{"formula": "a-SiO₂ slab with 4.1 surface OH per nm²", "case": "reaction [CH3O3S]* + MoO2Cl2 → Cl* + [CH3O3S]MoO2Cl at a full inhibitor layer of methanesulfonic acid (bound by MeSO3H + OH* → CH3SO3* + H2O; 3.4 per nm²), less one molecule per cell,, cell footprint 1.45 nm², gas pressure set to 10 Pa", "xc": "transition-state theory on rev-vdW-DF2//r²SCAN+rVV10", "remark": "not checked against measurements; one patch of a glass that a learned potential made; the slab has a lower form; with estimated vibrations", "log10 of the net rate per site in s⁻¹ at 250 °C, ignoring competing reactions": -10.3, "log10 of the net rate per site in s⁻¹ at 400 °C, ignoring competing reactions": -8.2, "log10 of the net rate per site in s⁻¹ at 550 °C, ignoring competing reactions": -6.9}